First-principles data

[r2SCAN+rVV10] a free-standing (001) film of 6 cation layers cut from antipolar orthorhombic (Pbca) ZrO2, indexed on a 10.1 × 5.3 × 5.1 Å cell, bare (remark: the same calculation in HSE06 missed its lab check; the k-mesh can miss a band edge): ionization energy from the bulk VBM averaged over both surfaces = 7.21 eV
[r2SCAN+rVV10] otherwise H-covered Si(001)-2×1, band of the symmetric N-H stretch of NH2 bonded to Ge (one mode per cell) at the reacting site after the step NH3(g) → NH2* + H* (at the two atoms of one dimer (bare Ge and bare Ge)), 2.4 nm² cell (remark: the product may have lower forms): ⟨d⟩ of the stretching bonds = 1.014 Å, interatomic force constant along the bond axis, from the Cartesian Hessian = 41.5 eV/Å²
[r²SCAN] m-HfO2, molybdenum interstitial defect (Mo_i), minimum-energy geometry along the jump path (remark: a rival form or path lies close; the supercell may bias an open shell's anisotropy; not checked against measurements): lowest principal value of the elastic dipole tensor for q = +2, E_F = E_VBM (positive = expansive) = -3.4 eV, intermediate principal component of the defect elastic dipole in charge state +2, Fermi energy at the valence-band maximum, positive for a defect that expands the host = 14.4 eV, largest principal elastic dipole component, q = +2, Fermi level referenced to and set at the VBM (positive sign for lattice dilation) = 22.6 eV
[rev-vdW-DF2] N penetration into Rh(111), adsorbed nitrogen at 10.6 atoms per nm² (6 per cell), only the most loosely bound atom below the surface, moving from its most favorable site at most 2.15 Å deep to the most favorable one between 2.15 and 4.3 Å deep (remark: not checked against measurements): overall activation barrier E_a (not ZPE-corrected) = 1.54 eV, ZPE correction to the activation energy = -0.02 eV, prefactor of the rate constant at 300 °C = 8.2e+12 s⁻¹